r2SCAN+rVV10 gives the etch step (*Si)2SiI2 + I2(g) → (*Si)SiI3 + *SiI (I2 breaking the Si-Si back bond; once the site has reacted with 1 HI) on hydrogen-terminated silicon (111) with one Si-H bond per top-layer atom (cell area 1.15 nm²) a zero-point vibrational energy (ZPVE) correction to the pre-reaction adsorption energy of 0.01 eV.